Simulation summary

With r²SCAN, we obtain for Zn4PS2Br (space group I-4) a volume per atom of 21.2 Å3/atom. With r²SCAN, we obtain for the (111) surface of TiVAl2 (space group I4/mmm) a surface energy per unit area of 1.96 J/m². Calculations on NiSbO4 (space group Cmmm) with r²SCAN yield a ΔEf of -1.28 eV atom⁻¹. With r²SCAN, we obtain for NiAg27Al4(111) (space group Pm-3m) (slab: large) a DFT-r2SCAN H2O adsorption energy of -0.47 eV, a DFT-r2SCAN NH3 adsorption energy of -0.93 eV and a ΔEad(H2O) − ΔEad(NH3) from DFT with r²SCAN of 0.46 eV.